Computed values

compound  case  theory  remark  strongest-binding-site segregation energy, relative to the most stable site in bulk Mo (negative if bound) [eV]
Ni at the Σ19 (116)[1-10] symmetric tilt grain boundary in bcc Mo  1.63 solute atoms per nm²  PBEsol  the same calculation in r2SCAN missed its lab check  -1.71